Calculated properties

HSEsol+SOC predicts that TiSn₃S₃Se₅ (Pm) has a calculated direct gap Eg,dir of 0.848 eV. hybrid DFT (HSE06) gives the (101) surface of BaAl2Si2 (I4/mmm) (4.0 Å film) (remark: doubtful) a calculated direct gap Eg,dir of 0.454 eV.